compound	space group	method	result
C₇H₅CuN₅O₃	No. 2	r2SCAN+rVV10	avg. Bader charge (Cu) 1.24 e; avg. Bader charge (C) 1.09 e; avg. Bader charge (O) -1.23 e; avg. Bader charge (N) -1.39 e; avg. Bader charge (H) 0.35 e
Mg₂Pd₃In₂	No. 166	DFT-r2SCAN	avg. Bader charge (Mg) 1.53 e; avg. Bader charge (Pd) -1.29 e; avg. Bader charge (In) 0.41 e
La₂NiSnO₆	No. 148	r2SCAN+U	avg. Bader charge (La) 2.15 e; avg. Bader charge (Ni) 1.34 e; avg. Bader charge (Sn) 2.52 e; avg. Bader charge (O) -1.36 e
Hg₃NbF₆	No. 162	r2SCAN+rVV10	avg. Bader charge (Hg) 0.31 e; avg. Bader charge (Nb) 3.15 e; avg. Bader charge (F) -0.68 e
Rb₃PaO₄	No. 65	DFT-r2SCAN	avg. Bader charge (Rb) 0.82 e; avg. Bader charge (Pa) 2.84 e; avg. Bader charge (O) -1.33 e
Tl₂SrPu₃O₁₂	No. 2	r2SCAN+U	avg. Bader charge (Tl) 0.86 e; avg. Bader charge (Sr) 1.69 e; avg. Bader charge (Pu) 2.76 e; avg. Bader charge (O) -0.97 e
Cu₂RuO₅	No. 99	r2SCAN+rVV10	avg. Bader charge (Cu) 1.19 e; avg. Bader charge (Ru) 2.09 e; avg. Bader charge (O) -0.89 e
Ti₄CuSnC₂	No. 187	DFT-r2SCAN	avg. Bader charge (Ti) 1.50 e; avg. Bader charge (Cu) -1.00 e; avg. Bader charge (Sn) -0.87 e; avg. Bader charge (C) -2.07 e
GaSe2	P1	r2SCAN+rVV10	avg. Bader charge (Ga) 1.04 e; avg. Bader charge (Se) -0.52 e
La3In2Ga4	C2/m	DFT-r2SCAN	avg. Bader charge (La) 1.46 e; avg. Bader charge (In) -0.70 e; avg. Bader charge (Ga) -0.74 e
InGeTe₃	No. 11	r2SCAN+rVV10	avg. Bader charge (In) 0.79 e; avg. Bader charge (Ge) 0.44 e; avg. Bader charge (Te) -0.41 e
huntite-type GdCr₃(BO₃)₄	-	r2SCAN+U	avg. Bader charge (Gd) 2.26 e; avg. Bader charge (Cr) 1.96 e; avg. Bader charge (B) 2.43 e; avg. Bader charge (O) -1.49 e
C₁₆H₆S₆	No. 14	r2SCAN+rVV10	avg. Bader charge (C) -0.14 e; avg. Bader charge (H) 0.09 e; avg. Bader charge (S) 0.29 e
Ca₂Ni₂Si	No. 15	DFT-r2SCAN	avg. Bader charge (Ca) 1.31 e; avg. Bader charge (Ni) -1.01 e; avg. Bader charge (Si) -0.59 e
Cu2PdGa	P4/mmm	DFT-r2SCAN	avg. Bader charge (Cu) 0.05 e; avg. Bader charge (Pd) -0.54 e; avg. Bader charge (Ga) 0.45 e
UTcC2	Pnma	DFT-r2SCAN	avg. Bader charge (U) 1.90 e; avg. Bader charge (Tc) 0.90 e; avg. Bader charge (C) -1.40 e
C₃₉H₃₁NO₄S	No. 1	r2SCAN+rVV10	avg. Bader charge (C) 0.04 e; avg. Bader charge (H) 0.06 e; avg. Bader charge (O) -1.28 e; avg. Bader charge (N) -1.36 e; avg. Bader charge (S) 3.16 e
MnAu₃Zn	No. 11	DFT-r2SCAN	avg. Bader charge (Mn) 1.03 e; avg. Bader charge (Au) -0.54 e; avg. Bader charge (Zn) 0.60 e
Ag3RuI2Cl6	C2/m	r2SCAN+rVV10	avg. Bader charge (Ag) 0.56 e; avg. Bader charge (Ru) 1.38 e; avg. Bader charge (I) -0.17 e; avg. Bader charge (Cl) -0.45 e
YbMn6Ge6	Amm2	DFT-r2SCAN	avg. Bader charge (Yb) 1.38 e; avg. Bader charge (Mn) 0.40 e; avg. Bader charge (Ge) -0.63 e
Ti4C2SbTe	P-6m2	DFT-r2SCAN	avg. Bader charge (Ti) 1.52 e; avg. Bader charge (C) -2.10 e; avg. Bader charge (Sb) -0.93 e; avg. Bader charge (Te) -0.96 e
Ni₅Ga₄Al	No. 123	DFT-r2SCAN	avg. Bader charge (Ni) -0.64 e; avg. Bader charge (Ga) 0.33 e; avg. Bader charge (Al) 1.90 e
BaNiGa₄	No. 51	DFT-r2SCAN	avg. Bader charge (Ba) 1.20 e; avg. Bader charge (Ni) -0.64 e; avg. Bader charge (Ga) -0.14 e
RbFe2Br6	C2	r2SCAN+U+rVV10	avg. Bader charge (Rb) 0.87 e; avg. Bader charge (Fe) 1.30 e; avg. Bader charge (Br) -0.58 e